crystal; space group; method; ΔEf [eV per atom]
Ni2Pd4Cu3In3; P-1; r²SCAN; -0.28
orthorhombic Y₂TeO₆; P2₁2₁2₁; HSE; -2.64